Calculations on rhombohedral Mo-Cu compound MoCu2 (R-3m) with HSE06 yield a calculated band-gap energy of 0.00 eV.